Calculated properties

According to DFT-PBEsol, RbTlI2 [R-3m] (remark: doubtful: it relaxed to a cell whose proportions differ from the given one's by over 8%) has a bulk modulus of 14 GPa.
At the DFT-PBEsol level, W12MoNb2Ta [Fmmm, No. 69] shows a bulk modulus of 295 GPa.
At the DFT-PBEsol level, MoTa2N3 [P-6m2, No. 187] shows a bulk modulus of 364 GPa.
At the SevenNet-l3i5 (machine-learned potential) level, Sn2In3RhSr3 [P-62m, No. 189] shows a bulk modulus of 36 GPa.
According to PET-MAD-S 1.6 (machine-learned potential), AuCu2Zn [I4/mmm] has a bulk modulus of 127 GPa.
At the SevenNet-0 (machine-learned potential) level, RhIr4Y2B4 [Fmmm, No. 69] shows a bulk modulus of 208 GPa.
According to PET-MAD-S 1.6 (machine-learned potential), Cd2ZnMg3Se3Te3 [Cm, No. 8] has a bulk modulus of 44 GPa.
At the rVV10 level, GaYI2Cl2 [P-1, No. 2] shows a bulk modulus of 15 GPa.
At the DFT-r2SCAN level, BaCu2Ge [C2/m] shows a bulk modulus of 59 GPa.
According to EAM (force field), Au5AgCuPd [C2/c, No. 15] has a bulk modulus of 161 GPa.
According to DFT-PBEsol, Ni4Rh [I4/m, No. 87] has a bulk modulus of 236 GPa.
At the EAM (force field) level, Ni3PdCo2 [C2/m, No. 12] shows a bulk modulus of 171 GPa.
At the DFT-PBEsol level, InAgSiSe4 [I-4, No. 82] shows a bulk modulus of 35 GPa.
At the PET-OMat-S (machine-learned potential) level, AcKCl4 [P4/mmm, No. 123] shows a bulk modulus of 26 GPa.
At the PET-OMAD-S (machine-learned potential) level, Al2In3P2N2As [Pm, No. 6] shows a bulk modulus of 88 GPa.
According to PET-OMAD-S (machine-learned potential), Sc2GeTe [R3m] has a bulk modulus of 70 GPa.